Computed values

DFT-r2SCAN gives Sc5S6 (C2/m) a plasma frequency of 4.19 eV, a rms Fermi velocity of 5.52 ×10⁵ m/s, a resistivity times mean free path of 16.1 ×10⁻¹⁶ Ω m², a lowest plasma frequency of 3.75 eV, a highest plasma frequency of 4.73 eV and a resistivity times mean free path along best axis of 13.0 ×10⁻¹⁶ Ω m². DFT-r2SCAN predicts that Nb2Hf3B6 (Cmmm) has a plasma frequency of 4.28 eV, a rms Fermi velocity of 5.34 ×10⁵ m/s, a resistivity times mean free path of 15.6 ×10⁻¹⁶ Ω m², a lowest plasma frequency of 2.95 eV, a highest plasma frequency of 5.53 eV and a resistivity times mean free path along best axis of 9.26 ×10⁻¹⁶ Ω m². DFT-r2SCAN predicts that SnInCa2 (P4/mmm) has a plasma frequency of 5.78 eV, a rms Fermi velocity of 9.03 ×10⁵ m/s, a resistivity times mean free path of 13.7 ×10⁻¹⁶ Ω m², a lowest plasma frequency of 5.45 eV, a highest plasma frequency of 5.94 eV and a resistivity times mean free path along best axis of 13.0 ×10⁻¹⁶ Ω m². DFT-r2SCAN predicts that NbRh2Pd (P4/mmm) has a plasma frequency of 4.64 eV, a rms Fermi velocity of 3.76 ×10⁵ m/s, a resistivity times mean free path of 9.84 ×10⁻¹⁶ Ω m², a lowest plasma frequency of 4.56 eV, a highest plasma frequency of 4.68 eV and a resistivity times mean free path along best axis of 9.49 ×10⁻¹⁶ Ω m². DFT-r2SCAN predicts that Sn2ZnAu (R3m) has a plasma frequency of 8.06 eV, a rms Fermi velocity of 12.0 ×10⁵ m/s, a resistivity times mean free path of 9.32 ×10⁻¹⁶ Ω m², a lowest plasma frequency of 8.02 eV, a highest plasma frequency of 8.07 eV and a resistivity times mean free path along best axis of 9.27 ×10⁻¹⁶ Ω m². DFT-r2SCAN gives Sc4HfP5 (Immm) a plasma frequency of 3.61 eV, a rms Fermi velocity of 7.12 ×10⁵ m/s, a resistivity times mean free path of 27.8 ×10⁻¹⁶ Ω m², a lowest plasma frequency of 3.04 eV, a highest plasma frequency of 3.94 eV and a resistivity times mean free path along best axis of 24.3 ×10⁻¹⁶ Ω m². DFT-r2SCAN predicts that Ni6Sb (R-3m) has a plasma frequency of 3.75 eV, a rms Fermi velocity of 2.68 ×10⁵ m/s, a resistivity times mean free path of 10.8 ×10⁻¹⁶ Ω m², a lowest plasma frequency of 2.74 eV, a highest plasma frequency of 4.17 eV and a resistivity times mean free path along best axis of 8.88 ×10⁻¹⁶ Ω m². DFT-r2SCAN gives MgPd7Au4 (P-1) a plasma frequency of 4.16 eV, a rms Fermi velocity of 4.64 ×10⁵ m/s, a resistivity times mean free path of 15.9 ×10⁻¹⁶ Ω m², a lowest plasma frequency of 3.59 eV, a highest plasma frequency of 4.81 eV and a resistivity times mean free path along best axis of 13.0 ×10⁻¹⁶ Ω m². r2SCAN+rVV10 predicts that Pd2Ba2As (C2/m) has a plasma frequency of 1.98 eV, a rms Fermi velocity of 3.14 ×10⁵ m/s, a resistivity times mean free path of 42.8 ×10⁻¹⁶ Ω m², a lowest plasma frequency of 0.82 eV, a highest plasma frequency of 2.63 eV and a resistivity times mean free path along best axis of 27.0 ×10⁻¹⁶ Ω m². r2SCAN+rVV10 predicts that Sn2MgAgTe4 (P2/m) has a plasma frequency of 3.10 eV, a rms Fermi velocity of 7.32 ×10⁵ m/s, a resistivity times mean free path of 39.1 ×10⁻¹⁶ Ω m², a lowest plasma frequency of 2.82 eV, a highest plasma frequency of 3.40 eV and a resistivity times mean free path along best axis of 33.6 ×10⁻¹⁶ Ω m². DFT-r2SCAN predicts that HfBiBa2O6 (I4/m) has a plasma frequency of 2.58 eV, a rms Fermi velocity of 3.99 ×10⁵ m/s, a resistivity times mean free path of 30.1 ×10⁻¹⁶ Ω m², a lowest plasma frequency of 2.48 eV, a highest plasma frequency of 2.76 eV and a resistivity times mean free path along best axis of 26.3 ×10⁻¹⁶ Ω m². r2SCAN+rVV10 gives Ag2SbSe2S (Cmc21) a plasma frequency of 1.86 eV, a rms Fermi velocity of 2.05 ×10⁵ m/s, a resistivity times mean free path of 32.6 ×10⁻¹⁶ Ω m², a lowest plasma frequency of 1.73 eV, a highest plasma frequency of 2.02 eV and a resistivity times mean free path along best axis of 31.3 ×10⁻¹⁶ Ω m². DFT-r2SCAN gives Zn23La6Ge (Fm-3m) a plasma frequency of 2.58 eV, a rms Fermi velocity of 3.51 ×10⁵ m/s and a resistivity times mean free path of 28.2 ×10⁻¹⁶ Ω m². DFT-r2SCAN gives Ti2Pd3Zn (P4mm) a plasma frequency of 3.19 eV, a rms Fermi velocity of 3.25 ×10⁵ m/s, a resistivity times mean free path of 17.8 ×10⁻¹⁶ Ω m², a lowest plasma frequency of 2.23 eV, a highest plasma frequency of 3.58 eV and a resistivity times mean free path along best axis of 14.7 ×10⁻¹⁶ Ω m². DFT-r2SCAN predicts that AuHf2C (Cmcm) has a plasma frequency of 3.51 eV, a rms Fermi velocity of 3.82 ×10⁵ m/s, a resistivity times mean free path of 17.2 ×10⁻¹⁶ Ω m², a lowest plasma frequency of 2.85 eV, a highest plasma frequency of 4.19 eV and a resistivity times mean free path along best axis of 13.3 ×10⁻¹⁶ Ω m². DFT-r2SCAN predicts that ScAu4ZnAl2 (R-3m) has a plasma frequency of 5.69 eV, a rms Fermi velocity of 7.34 ×10⁵ m/s, a resistivity times mean free path of 11.8 ×10⁻¹⁶ Ω m², a lowest plasma frequency of 5.57 eV, a highest plasma frequency of 5.76 eV and a resistivity times mean free path along best axis of 11.6 ×10⁻¹⁶ Ω m². r2SCAN+rVV10 gives Bi5InLa8 (I-4) a plasma frequency of 1.36 eV, a rms Fermi velocity of 1.79 ×10⁵ m/s, a resistivity times mean free path of 51.0 ×10⁻¹⁶ Ω m², a lowest plasma frequency of 1.24 eV, a highest plasma frequency of 1.42 eV and a resistivity times mean free path along best axis of 47.2 ×10⁻¹⁶ Ω m². DFT-r2SCAN predicts that Ag6SF5 (C2/m) has a plasma frequency of 1.64 eV, a rms Fermi velocity of 1.62 ×10⁵ m/s, a resistivity times mean free path of 31.7 ×10⁻¹⁶ Ω m², a lowest plasma frequency of 0.84 eV, a highest plasma frequency of 1.99 eV and a resistivity times mean free path along best axis of 22.3 ×10⁻¹⁶ Ω m². DFT-r2SCAN predicts that Sn6Ti5Zr5 (Amm2) has a plasma frequency of 2.18 eV, a rms Fermi velocity of 2.56 ×10⁵ m/s, a resistivity times mean free path of 27.7 ×10⁻¹⁶ Ω m², a lowest plasma frequency of 1.80 eV, a highest plasma frequency of 2.70 eV and a resistivity times mean free path along best axis of 19.1 ×10⁻¹⁶ Ω m². DFT-r2SCAN gives Ni2Al2Si (P-3m1) a plasma frequency of 5.41 eV, a rms Fermi velocity of 7.81 ×10⁵ m/s, a resistivity times mean free path of 13.7 ×10⁻¹⁶ Ω m², a lowest plasma frequency of 3.73 eV, a highest plasma frequency of 6.08 eV and a resistivity times mean free path along best axis of 10.9 ×10⁻¹⁶ Ω m². DFT-r2SCAN predicts that Ni2TbP2 (I4/mmm) has a plasma frequency of 4.34 eV, a rms Fermi velocity of 5.62 ×10⁵ m/s, a resistivity times mean free path of 15.0 ×10⁻¹⁶ Ω m², a lowest plasma frequency of 4.11 eV, a highest plasma frequency of 4.77 eV and a resistivity times mean free path along best axis of 12.3 ×10⁻¹⁶ Ω m². DFT-r2SCAN predicts that Au6Pd2Y (C2/m) has a plasma frequency of 5.21 eV, a rms Fermi velocity of 8.29 ×10⁵ m/s, a resistivity times mean free path of 15.8 ×10⁻¹⁶ Ω m², a lowest plasma frequency of 4.57 eV, a highest plasma frequency of 5.50 eV and a resistivity times mean free path along best axis of 14.0 ×10⁻¹⁶ Ω m². DFT-r2SCAN predicts that Sn3La5Sr (P63/mcm) has a plasma frequency of 2.26 eV, a rms Fermi velocity of 3.48 ×10⁵ m/s, a resistivity times mean free path of 35.5 ×10⁻¹⁶ Ω m², a lowest plasma frequency of 1.64 eV, a highest plasma frequency of 3.15 eV and a resistivity times mean free path along best axis of 18.8 ×10⁻¹⁶ Ω m². DFT-r2SCAN predicts that Al4RhCeSi2 (P4/mmm) has a plasma frequency of 2.79 eV, a rms Fermi velocity of 3.89 ×10⁵ m/s, a resistivity times mean free path of 28.5 ×10⁻¹⁶ Ω m², a lowest plasma frequency of 2.19 eV, a highest plasma frequency of 3.05 eV and a resistivity times mean free path along best axis of 24.6 ×10⁻¹⁶ Ω m².